First-principles data

At the LAK with a full core hole on r2SCAN geometries level, an O atom (of a hydroxyl; neighbours Ga at 2.03 Å (which has 5 O), Ga at 2.05 Å (6 O), Ga at 2.28 Å (6 O); H at 0.978 Å; 0.98 Å from the defect) at interstitial H (charge +1; as a hydroxyl; nearest metals Ga at 2.4 Å, Ga at 2.5 Å, In at 2.7 Å, Ga at 2.9 Å and Ga at 3.0 Å) in amorphous mixed oxide of indium, gallium and zinc in the atomic proportions 2:3:1 (1 eV broadening, energy scale calibrated to ZnO's measured peak) (remark: not checked against measurements; a learned potential made the glass) shows an O K-edge XANES peak height (absolute cross section, peak 1 of 2) of 1.76 Mb and an O K-edge XANES peak height (absolute cross section, 2nd of 2 peaks) of 1.19 Mb.

According to LAK with a full core hole on r2SCAN geometries, an O atom (neighbours Zn at 1.87 Å (which has 4 O), Ga at 1.93 Å (5 O), In at 2.09 Å (5 O)) in a-InGaZnO4 (cooling rate 3 K/ps) (defect-free, quenched sample 5, 1 eV broadening, energy scale calibrated to ZnO's measured peak) (remark: not checked against measurements; a learned potential made the glass) has an O K-edge XANES peak height (absolute cross section, peak 1 of 4) of 0.92 Mb, an O K-edge XANES peak height (absolute cross section, 2nd of 4 peaks) of 0.70 Mb, an O K-edge XANES intensity at the top of peak 3 of 4 (as a cross section) of 0.45 Mb and a peak absorption cross section σ_peak at the oxygen K edge (4th peak out of 4) of 0.46 Mb.

At the LAK with a full core hole on r2SCAN geometries level, an O atom (neighbours Ga at 1.80 Å (which has 4 O), Zn at 1.94 Å (4 O), In at 2.09 Å (5 O)) in amorphous mixed oxide of indium, gallium and zinc in the atomic proportions 1:4:1 (defect-free, quenched sample 5, 1 eV broadening, energy scale calibrated to ZnO's measured peak) (remark: not checked against measurements; a learned potential made the glass) shows an O K-edge XANES peak height (absolute cross section, peak 1 of 2) of 1.00 Mb and an O K-edge XANES peak height (absolute cross section, 2nd of 2 peaks) of 0.69 Mb.